formula; symmetry; system; theory; remark; result
wurtzite GaN; P63mc; Fe on Ga's site next to interstitial F, net spin 3 μB at charge +1 and 4 μB at charge 0, in a metastable form at charge 0; HISS; "the same atoms are lower as another defect; may be a broken-symmetry spin state; the pair isn't bound at some charges; this method missed its lab check"; "transition level above valence band (+1/0) 0.36 eV; transition level below conduction band (+1/0) 3.70 eV"
rhombohedral perovskite AlLaO3; -; arsenic interstitial; DD-RSH-CAM; "a lower state may be missing; the guest may have taken a host atom's site; not converged with the cell's size; r2SCAN misplaces the host's 4f levels; the host's gap may be too wide; this method missed its lab check"; "transition level above valence band (-1/-3) 5.06 eV; transition level below conduction band (-1/-3) 1.36 eV"